Calculated properties

* PdAl<sub>2</sub> in Fm-3m, #225, point defect Pt<sub>Pd</sub>, doped with 6.25% platinum: r²SCAN (remark: doubtful) density of states N(E) averaged over approximately E<sub>F</sub> ± 0.4 eV 0.332 states/eV per atom
* Sc2Pt2Ga3Al in Cm, neutral Sc vacancy (next to 3 Al, 7 Ga and 3 Pt), 32-atom cell: r²SCAN density of states N(E) averaged over approximately E<sub>F</sub> ± 0.4 eV 0.438 states/eV per atom
* SnPtSe<sub>4</sub> in P-3m1, #164, point defect Sb<sub>Se</sub> (site 4 of 4), on 1 of 24 sublattice sites: HSE06+D3(BJ) density of states N(E) averaged over approximately E<sub>F</sub> ± 0.4 eV 0.185 states/eV per atom
* Zr<sub>3</sub>CuAl<sub>3</sub>Si<sub>2</sub> in P31m, #157, point defect Pb<sub>Al</sub>, on 1 of 9 sublattice sites: HSEsol density of states N(E) averaged over approximately E<sub>F</sub> ± 0.4 eV 0.302 states/eV per atom
* A15 Nb<sub>3</sub>Ir, point defect Re<sub>Ir</sub>, on 1 of 8 sublattice sites: r2SCAN+SOC density of states N(E) averaged over approximately E<sub>F</sub> ± 0.4 eV 0.648 states/eV per atom
* Zr<sub>3</sub>Ag in Pm-3n, #223, point defect Cu<sub>Ag</sub>, on 1 of 8 sublattice sites: LDA density of states N(E) averaged over approximately E<sub>F</sub> ± 0.4 eV 1.168 states/eV per atom
* RuCo<sub>2</sub>Rh<sub>3</sub>Al<sub>6</sub> in Pmm2, #25: GGA-PBEsol density of states N(E) averaged over approximately E<sub>F</sub> ± 0.4 eV 0.304 states/eV per atom, Hill shear modulus 122.6 GPa, modulus of elasticity (Hill average) 307.1 GPa, maximum phonon frequency at Γ (simulation cell) 429.1 1/cm, Poisson's ratio (Voigt–Reuss–Hill average) 0.253, longitudinal wave speed c<sub>L</sub> in a polycrystal 6.976 km s⁻¹
* Mg<sub>3</sub>Au<sub>2</sub>Zn<sub>2</sub> in Cmmm, #65: MS1 (remark: doubtful) density of states N(E) averaged over approximately E<sub>F</sub> ± 0.4 eV 0.259 states/eV per atom